According to DFT (r2SCAN), Nb2CoLaN4 (space group Cmcm, orthorhombic) has a mean Bader basin volume (La) of 16.8 Å³, a mean Bader basin volume (Co) of 9.2 Å³, a mean Bader basin volume (Nb) of 10.9 Å³ and a mean Bader basin volume (N) of 11.5 Å³.

According to r²SCAN+rVV10, PaIn2LiTe4 (space group P2/m, monoclinic) has a mean Bader basin volume (Li) of 4.4 Å³, a mean Bader basin volume (In) of 28.5 Å³, a mean Bader basin volume (Pa) of 22.6 Å³ and a mean Bader basin volume (Te) of 42.6 Å³.

According to DFT (r2SCAN), GaMg6Ca (space group Amm2, orthorhombic) has a mean Bader basin volume (Ca) of 15.6 Å³, a mean Bader basin volume (Mg) of 20.3 Å³ and a mean Bader basin volume (Ga) of 46.2 Å³.

According to DFT (r2SCAN), SnPtU (space group P-62m, hexagonal) has a mean Bader basin volume (U) of 21.6 Å³, a mean Bader basin volume (Pt) of 24.8 Å³ and a mean Bader basin volume (Sn) of 21.5 Å³.

At the r²SCAN+rVV10 level, Ag2HgCl4 (space group I-4) shows a mean Bader basin volume (Ag) of 20.6 Å³, a mean Bader basin volume (Hg) of 21.2 Å³ and a mean Bader basin volume (Cl) of 26.3 Å³.

According to DFT (r2SCAN), Nb4LaS8 (space group C2/m, monoclinic) has a mean Bader basin volume (La) of 23.0 Å³, a mean Bader basin volume (Nb) of 12.9 Å³ and a mean Bader basin volume (S) of 26.8 Å³.

At the DFT (r2SCAN) level, MnPd3Sn (space group C2/c) shows a mean Bader basin volume (Mn) of 11.4 Å³, a mean Bader basin volume (Pd) of 17.4 Å³ and a mean Bader basin volume (Sn) of 16.4 Å³.

At the DFT (r2SCAN) level, Ga7Ag3 (space group C2/m, monoclinic) shows a mean Bader basin volume (Ag) of 18.7 Å³ and a mean Bader basin volume (Ga) of 17.0 Å³.

At the DFT (r2SCAN) level, PdZrSi (space group Pnma, orthorhombic) shows a mean Bader basin volume (Zr) of 13.9 Å³, a mean Bader basin volume (Pd) of 18.5 Å³ and a mean Bader basin volume (Si) of 16.8 Å³.

According to DFT (r2SCAN), Cu2Y2Si3 (space group Cmcm, orthorhombic) has a mean Bader basin volume (Y) of 15.0 Å³, a mean Bader basin volume (Cu) of 14.5 Å³ and a mean Bader basin volume (Si) of 20.4 Å³.

According to r²SCAN+U, TiCoBi2O6 (space group P21/c, monoclinic) has a mean Bader basin volume (Bi) of 16.4 Å³, a mean Bader basin volume (Co) of 9.0 Å³, a mean Bader basin volume (Ti) of 6.8 Å³ and a mean Bader basin volume (O) of 12.2 Å³.

According to DFT (r2SCAN), UPdPbO6 (space group P-31c, trigonal) has a mean Bader basin volume (Pb) of 21.9 Å³, a mean Bader basin volume (Pd) of 11.2 Å³, a mean Bader basin volume (U) of 14.5 Å³ and a mean Bader basin volume (O) of 14.7 Å³.

According to r²SCAN+U, Fe15O16 (space group P1, triclinic) has a mean Bader basin volume (Fe) of 9.2 Å³ and a mean Bader basin volume (O) of 12.0 Å³.

According to r²SCAN+rVV10, VCr3AlTe8 (space group R3m, rhombohedral) has a mean Bader basin volume (Al) of 8.9 Å³, a mean Bader basin volume (Cr) of 12.2 Å³, a mean Bader basin volume (V) of 12.0 Å³ and a mean Bader basin volume (Te) of 36.5 Å³.

According to DFT (r2SCAN), Co2Fe (space group C2/m, monoclinic) has a mean Bader basin volume (Fe) of 10.9 Å³ and a mean Bader basin volume (Co) of 11.5 Å³.

According to r²SCAN+U, AlCuBa2F9 (space group P21, monoclinic) has a mean Bader basin volume (Ba) of 23.1 Å³, a mean Bader basin volume (Cu) of 9.0 Å³, a mean Bader basin volume (Al) of 3.0 Å³ and a mean Bader basin volume (F) of 13.7 Å³.

According to DFT (r2SCAN), SnInPd2 (space group Imma, orthorhombic) has a mean Bader basin volume (Pd) of 19.2 Å³, a mean Bader basin volume (In) of 17.4 Å³ and a mean Bader basin volume (Sn) of 18.9 Å³.

According to DFT (r2SCAN), Cu2ZnMnS4 (space group I-42m) has a mean Bader basin volume (Cu) of 13.1 Å³, a mean Bader basin volume (Zn) of 12.9 Å³, a mean Bader basin volume (Mn) of 12.5 Å³ and a mean Bader basin volume (S) of 24.3 Å³.

According to r²SCAN+rVV10, Ba4Ir (space group Cmmm) has a mean Bader basin volume (Ba) of 52.8 Å³ and a mean Bader basin volume (Ir) of 45.3 Å³.

According to DFT (r2SCAN), AcCa2SbO6 (space group Pc, monoclinic) has a mean Bader basin volume (Ca) of 11.8 Å³, a mean Bader basin volume (Ac) of 21.0 Å³, a mean Bader basin volume (Sb) of 8.8 Å³ and a mean Bader basin volume (O) of 14.5 Å³.

At the DFT (r2SCAN) level, In3AgPt12 (space group P4/mmm, tetragonal) shows a mean Bader basin volume (Pt) of 17.1 Å³, a mean Bader basin volume (Ag) of 13.5 Å³ and a mean Bader basin volume (In) of 12.7 Å³.

According to DFT (r2SCAN), Ag4ZnSn (space group P4/mmm) has a mean Bader basin volume (Ag) of 18.2 Å³, a mean Bader basin volume (Zn) of 13.0 Å³ and a mean Bader basin volume (Sn) of 22.8 Å³.

At the DFT (r2SCAN) level, IrCaSrO6 (space group P-31c, trigonal) shows a mean Bader basin volume (Sr) of 17.8 Å³, a mean Bader basin volume (Ca) of 11.9 Å³, a mean Bader basin volume (Ir) of 9.7 Å³ and a mean Bader basin volume (O) of 16.0 Å³.

According to DFT (r2SCAN), In2Ru3La12 (space group I4/mmm, tetragonal) has a mean Bader basin volume (La) of 29.9 Å³, a mean Bader basin volume (Ru) of 29.1 Å³ and a mean Bader basin volume (In) of 45.6 Å³.

According to r²SCAN+rVV10, PaCu2Li2Te4 (space group C2/m, monoclinic) has a mean Bader basin volume (Li) of 4.2 Å³, a mean Bader basin volume (Cu) of 15.2 Å³, a mean Bader basin volume (Pa) of 22.5 Å³ and a mean Bader basin volume (Te) of 41.7 Å³.

At the r²SCAN+rVV10 level, SnLi2GeSe4 (space group Cm, monoclinic) shows a mean Bader basin volume (Li) of 4.0 Å³, a mean Bader basin volume (Sn) of 27.0 Å³, a mean Bader basin volume (Ge) of 15.1 Å³ and a mean Bader basin volume (Se) of 35.9 Å³.

According to r²SCAN+rVV10, SnCs2Br4Cl2 (space group C2/m, monoclinic) has a mean Bader basin volume (Cs) of 37.4 Å³, a mean Bader basin volume (Sn) of 13.8 Å³, a mean Bader basin volume (Br) of 36.6 Å³ and a mean Bader basin volume (Cl) of 32.1 Å³.

According to r²SCAN+rVV10, ZrInBa2S5 (space group Cmc21, orthorhombic) has a mean Bader basin volume (Ba) of 25.6 Å³, a mean Bader basin volume (In) of 18.0 Å³, a mean Bader basin volume (Zr) of 14.9 Å³ and a mean Bader basin volume (S) of 29.2 Å³.

At the DFT (r2SCAN) level, NpU2N6 (space group C2/m, monoclinic) shows a mean Bader basin volume (U) of 14.2 Å³, a mean Bader basin volume (Np) of 14.2 Å³ and a mean Bader basin volume (N) of 11.2 Å³.

According to DFT (r2SCAN), Mg5Rh4Ir (space group P4/mmm) has a mean Bader basin volume (Mg) of 5.0 Å³, a mean Bader basin volume (Rh) of 24.2 Å³ and a mean Bader basin volume (Ir) of 25.6 Å³.

At the DFT (r2SCAN) level, SnPd3Ca2Ge4 (space group P-4m2, tetragonal) shows a mean Bader basin volume (Ca) of 14.1 Å³, a mean Bader basin volume (Pd) of 22.0 Å³, a mean Bader basin volume (Sn) of 22.1 Å³ and a mean Bader basin volume (Ge) of 20.2 Å³.

According to DFT (r2SCAN), Heusler InPd2Tm has a mean Bader basin volume (Tm) of 14.2 Å³, a mean Bader basin volume (Pd) of 20.9 Å³ and a mean Bader basin volume (In) of 18.6 Å³.